crystal  symmetry  case  functional  remark  highest-frequency Γ mode without LO–TO splitting [cm⁻¹]
Cu₂InScSe₃S  P1  -  HSE  without LO-TO splitting  344
yttrium boride Y₂B  R3̄m  -  HSE  without LO-TO splitting  450
barium lanthanum palladium phosphide BaLaPd₂P₂  P3̄m1  at 3 gigapascals  HSE  without LO-TO splitting  282
AlB2-type NbB2  P6/mmm  -  GGA-PBEsol  without LO-TO splitting  807
Ga₂S₂Te  I4₁md  ε_[100] = +1.5%, uniaxial  r²SCAN  without LO-TO splitting  382
V₅Ni intermetallic  Cmmm  at 1.5 gigapascals  r²SCAN  without LO-TO splitting  310
LaTaN₂O  Pmc2₁  -  HSE  without LO-TO splitting  942
strontium silver gold oxide Sr₂AgAuO₄  C2/m  +1% biaxial (100) strain at constant perpendicular cell length  r²SCAN  without LO-TO splitting  545